With r2SCAN meta-GGA, we obtain for MgPd$_5$Ag$_2$ [I4/mmm] an ω$_p$ of 4.77 eV, an rms band velocity at the Fermi level of 4.36 ×10⁵ m/s, a ρ$_{0λ}$ product of 12.6 ×10⁻¹⁶ Ω m², a minimum plasma frequency of 4.04 eV, a highest plasma frequency ω$_p$ in any direction of 5.09 eV and a best-axis ρλ of 10.9 ×10⁻¹⁶ Ω m².

With r2SCAN meta-GGA, we obtain for TaNiIrGa [I$\bar{4}$m2] a shear modulus G of 77.1 GPa, a tensile modulus of 209 GPa, a Poisson's ratio σ of 0.35, a volumetric mass density of 14.6 g/cm³, a bulk modulus (K) of 234 GPa and an elastic anisotropy (universal index) of 0.65.

Calculations on Na2BaThTe4 [P2/m] with r²SCAN+rVV10 shifted to the HSE06 gap yield a calculated energy difference ΔE (absorption onset minus band gap) of 0.78 eV, a threshold energy for direct absorption of 10 per micrometer of 2.77 eV, a linear absorption coefficient (direct transitions, 589 nm) of 0.19 per μm and a limiting efficiency of a 0.5-micrometre-thick solar cell based on the direct absorption spectrum of 10.3 %.

With r2SCAN meta-GGA, we obtain for Sr$_2$Pd$_2$In$_3$ [C2/m] a main component V$_{zz}$ of the EFG tensor at Sr of -6.42 ×10²¹ V/m², a Sr-site field-gradient asymmetry parameter of 0.44, a magnitude of e²qQ/h at the Sr site of 47.3 MHz, a highest ν$_{NQR}$(Sr) of 7.76 MHz, a main component V$_{zz}$ of the EFG tensor at Pd of 7.98 ×10²¹ V/m² and a Pd-site field-gradient asymmetry parameter of 0.31.

Calculations on Hf$_2$VZn [P4/mmm] with r2SCAN meta-GGA yield an unscreened free-carrier plasma energy ħω_p of 2.10 eV, a lowest of the three principal unscreened plasma energies of 1.84 eV, a lowest plasmon energy of 16.10 eV, a solar absorptance α$_s$ (opaque) of 48 %, a VLT (10 nm film) of 24 % and a hyperbolic window width of 0.00 eV.

Calculations on HfNi6Si4 [P-6m2] with r2SCAN meta-GGA yield a ρλ figure of merit along the worst transport axis of 17.7 ×10⁻¹⁶ Ω m².

With r²SCAN shifted to the HSE06 gap + SOC, we obtain for half-Heusler LaPdBi a static refractive index n(0) of 4.29, an electronic part of the relative permittivity (ε$_{el}$) of 18.4, an index of refraction at 589 nm of 4.03, a threshold energy for direct absorption of 1 per micrometer of 0.84 eV, a calculated energy difference ΔE (absorption onset minus band gap) of 0.56 eV and a threshold energy for direct absorption of 10 per micrometer of 1.18 eV.

Calculations on Hf3Al2 [P42/mnm] with r2SCAN meta-GGA yield an ω$_p$ of 2.59 eV, an rms band velocity at the Fermi level of 2.34 ×10⁵ m/s, a ρ$_{0λ}$ product of 18.8 ×10⁻¹⁶ Ω m², a minimum plasma frequency of 2.22 eV, a highest plasma frequency ω$_p$ in any direction of 3.20 eV and a best-axis ρλ of 13.9 ×10⁻¹⁶ Ω m².

With r2SCAN meta-GGA, we obtain for SrZnAsF [P4/nmm] a mean Bader basin volume V$_{Bader}$ of Sr of 17.5 Å³, a mean Bader basin volume V$_{Bader}$ of Zn of 14.4 Å³, a mean Bader basin volume V$_{Bader}$ of As of 30.5 Å³ and a mean Bader basin volume V$_{Bader}$ of F of 14.2 Å³.

With r2SCAN meta-GGA, we obtain for K$_2$RaIrO$_4$ [I$\bar{4}$m2] a number of electrons in occupied 3p states per K atom of 5.9, a potassium 3p band centre (filled states only, valence band top at zero) of -13.51 eV, a number of electrons in occupied 5d states per Ir atom of 6.6, an iridium 5d band centre (filled states only, valence band top at zero) of -3.86 eV, a number of electrons in occupied 2p states per O atom of 5.1 and an oxygen 2p band centre (filled states only, valence band top at zero) of -3.04 eV.

Calculations on AgZnGa$_3$ [Cmcm] with r2SCAN meta-GGA yield a DOS at E$_F$ of 0.25 per eV per atom.

With r²SCAN+rVV10, we obtain for C$_{14}$H$_{18}$Br$_2$N$_2$O$_2$ [P2$_1$/c] a hole effective mass at 7° from the c axis of 10 m_e, a b-axis hole effective mass of 21 m_e and a hole mass 7° off the bc-plane normal of 33 m_e.